Ag1 Au1 Sc1 [No. 107]
functional: PBEsol
calculated VBM–CBM gap: 0.0 eV

B2 CuBe
functional: r2SCAN+rVV10
intermediate principal plasma energy normalized to the largest: 1